First-principles data

## CaI2 in R-3m, sheet, 1 layer
PBEsol+D3(BJ) results
ionization energy: 6.7 eV

## CaBiO2I in Cmcm
DFT-PBEsol results
mean electron mass: 0.61 m_e

## Y₅Ag in P4/mmm
DFT-PBEsol results
density of states within about 0.2 eV of the Fermi level: 1.442 states/eV per atom

## NiAs-type scandium monotelluride, Pb-on-Sc substitution, site fraction 1/24
DFT-PBEsol results
density of states within about 0.4 eV of the Fermi level: 0.774 states/eV per atom

## Ga₄BP₅ in I4̄m2
r2SCAN0 results
calculated widest gap near the Fermi level: 2.133 eV
calculated gap between filled and empty levels: 2.133 eV

## Sr2As in I4/mmm, (100) surface, 9.5 Å film
DFT-r2SCAN results
calculated band gap: 0.0 eV

## CdSbO₂Cl(1 1 0) in P2₁/m, t_film = 9.9 Å
SG4 results
remark: doubtful: it includes the strain energy of another functional's geometry
surface energy: 0.4 J/m2

## CaBi₂O₄(1 1 0) in Fdd2, t_film = 8.2 Å
DFT-PBEsol results
ionization energy: 4.0 eV

## BaMgAu₂Zn₂(101̄0) in P3̄m1, t_film = 15.6 Å
HISS results
density of states within about 0.2 eV of the Fermi level: 0.374 states/eV per atom

## Nb3TeI7 in P3m1, sheet, 2 layers
TM results
remark: doubtful
electron affinity: 4.1 eV

## SrCu12 in C2/m, neutral Cu interstitial, 26-atom cell, Cu-rich
DFT-r2SCAN results
defect formation energy: 1.5 eV

## RbKPb2As2 in P3m1, neutral Li interstitial, 24-atom cell, from the pure elements
DFT-r2SCAN results
remark: doubtful
defect formation energy: 0.2 eV